Simulation summary

a free-standing (11-20) film of 10 cation layers cut from wurtzite (P63mc) ZnO, with 2 H2O taken up on each face per 29 Å² cell | r2SCAN+rVV10 (remark: not checked against measurements; sensitive to the arrangement of H) | cation layer 1–2 spacing (numbering from the higher-E_vac side) 1.679 angstrom | cation layer 2–3 spacing (numbering from the higher-E_vac side) 1.595 angstrom | cation layer 3–4 spacing (numbering from the higher-E_vac side) 1.625 angstrom | cation layer 4–5 spacing (numbering from the higher-E_vac side) 1.610 angstrom | cation layer 5–6 spacing (numbering from the higher-E_vac side) 1.619 angstrom | cation layer 6–7 spacing (numbering from the higher-E_vac side) 1.609 angstrom
theta-alumina, N_O center, charge +2, spin 1/2, on the O site with 3 Al at a mean 1.83 Å, about C1 symmetry, nucleus: O with 1 N at 1.38 Å and 2 Al at 1.85 to 2.24 Å, 1.38 Å from the atom with the most spin | HSE06 | a_iso(¹⁷O) -22.9 MHz | A_dip(¹⁷O) (A∥ = A_iso + 2A_dip) -36.2 MHz | ¹⁷O nuclear quadrupole coupling e²Qq/h -11.7 MHz | electric field gradient asymmetry parameter 0.19 | net spin within the atom's Voronoi cell 0.194 electrons | Ns↑ − Ns↓ in the atom's PAW sphere 0.004 electrons
beta-Ga2O3 (C2/m), N on O's site next to N on O's site, in its lowest form at each charge | DD-r2SCAN (remark: not checked against measurements) | lowest eigenvalue of the elastic dipole tensor in charge state +2, with the Fermi level at the VBM (positive for lattice expansion) -1.5 eV | intermediate principal value of the elastic dipole tensor (positive = expansive) for charge state +2, Fermi level at the VBM 10.9 eV | highest principal component of the elastic dipole tensor, P_max (charge state +2, Fermi level at the valence band maximum, positive for expansion of the host) 15.6 eV
gaseous TiCl2(OtBu), name: (tert-butoxo)dichlorotitanium | ωB97M-V//ωB97X-D3(BJ) | Ti 3d contribution to the orbital from which the electron is removed in vertical ionisation 79 % | Ti 4s contribution to the orbital from which the electron is removed in vertical ionisation 12 % | proportion of the orbital vacated on vertical ionisation lying outside the occupied shells of the free atoms 6 % | root-mean-square radius of the orbital emptied on vertical ionisation 1.2 angstrom
ferroelectric o-phase (Pca21) Hf0.5Zr0.5O2 (001) layer between two grounded Mo (110) contacts, 8 cation layers, chemically ordered alloy, -1% biaxial epitaxial strain, body-centered cubic Mo strained into lattice match with the film, sharp-interface monodomain model, P relative to Fm-3m fluorite | r2SCAN+rVV10 (remark: not checked against measurements) | Pz(mid-film structure) − Pz(cubic fluorite) at zero field 58.8 μC cm⁻² | electric displacement at the centre of the film 58.8 μC cm⁻² | perpendicular strain ε⊥ at the centre of the film, measured from bulk with the same in-plane lattice -0.1 % | mean bulk cation–anion polar displacement along the out-of-plane direction 0.30 angstrom
HCl adsorbed on bare TiN(111), ending in Ti, coverage 1.08 per nm², reacted: split into Cl (on Ti) and H (on Ti), 1 Cl-H bond opened | rev-vdW-DF2 (remark: the same calculation in r2SCAN+rVV10 missed its lab check; other products may be lower) | adsorption energy of the reacted state relative to the gas-phase molecule (negative if exothermic) -4.41 eV
bixbyite indium oxide (Ia-3), Co_In center, charge 0, spin 2, on the In site with 6 O at a mean 2.18 Å, about S6 symmetry, nucleus: In with 6 O at 2.13 to 2.23 Å, 3.31 Å from the atom with the most spin, mean of 6 alike | r2SCAN on HSE06 geometries (remark: the isotropic part lacks core polarization) | ¹¹⁵In isotropic hyperfine constant -2.04 MHz | axial component of the ¹¹⁵In hyperfine tensor, (A∥ − a_iso)/2 0.63 MHz
bare TiN(100) versus amorphous Al2O3 with 7.2 OH per nm², initial uptake of bis(ethylbenzene)molybdenum after the inhibitor aniline (100 Pa; a layer with a one-molecule gap in each cell wherever it stays), precursor pressure of 10 Pa | transition-state theory on rev-vdW-DF2//r2SCAN+rVV10 (no better than guessing on published processes) (remark: this method missed its lab check on sticking probabilities; first steps on ideal surfaces, not a film's selectivity; one patch of a glass that a learned potential made; the limits are for a further step that takes 1 s or no time; the slab has a lower form; this approach missed its lab check on selectivity; uptake on TiN(100) is rough) | lower-bound log₁₀ uptake-rate ratio, TiN(100)/Al2O3, at 250 °C -4.1 | lower-bound log₁₀ uptake-rate ratio, TiN(100)/Al2O3, at 350 °C -3.0 | upper bound of the log10 uptake-rate ratio of TiN(100) to Al2O3 at 250 °C -0.8 | upper bound of the log10 uptake-rate ratio of TiN(100) to Al2O3 at 350 °C 2.0
GaAs (F-43m) with Ge on 1.56% of the As sites (3.4×10²⁰ cm⁻³), periodic array of neutral dopants, at the undoped r2SCAN lattice, no spin-orbit coupling | TASK on r2SCAN geometries (remark: not checked against measurements) | valence band maximum relative to the Fermi level 0.144 eV | depth of the Fermi level below the CBM 1.635 eV
H-terminated Si(111) (one H per surface Si atom), etch step (*Si)GeI3 → *SiI + GeI2(g) (GeI2 leaving), 1.15 nm² surface cell | transition-state theory on HSE06-D3(BJ)//r2SCAN+rVV10 (remark: r2SCAN+rVV10 missed its lab check on barriers) | barrier-crossing rate constant at 25 °C, expressed as log10(k/s⁻¹) -5.1 | barrier-crossing rate constant at 250 °C, expressed as log10(k/s⁻¹) 2.6 | barrier-crossing rate constant at 600 °C, expressed as log10(k/s⁻¹) 6.6
a-InGaZnO4 at a low density of 4.75 g/cm³, O atom (bonded to 1 In, 1 Ga and 1 Zn; 3.38 Å from the defect) at interstitial H (charge +1; as a hydroxyl; nearest metals In at 2.6 Å, In at 2.6 Å, Zn at 3.7 Å, Zn at 3.7 Å and Zn at 3.8 Å) | LAK on r2SCAN geometries (remark: such values missed their lab check; a learned potential made the glass; the sign means little, as η is near 1) | ¹⁷O quadrupolar coupling constant C_Q 4.14 MHz
gas-phase dissociative ionization e⁻ + SiCl3(NMe2) → SiCl2(NMe2) + Cl⁺ + 2 e⁻ | r2SCAN-D4//ωB97X-D3(BJ) (remark: not checked against measurements) | thermodynamic threshold (T = 0 K) 17.61 eV